Calculated properties

According to PET-OMat-S (machine-learned potential), CeYNi2Bi2 (P-4m2, #115) has a formation energy from the elements of -0.6 eV atom⁻¹.

At the r²SCAN level, SrOsF6 (R-3) shows a formation energy from the elements of -2.8 eV atom⁻¹.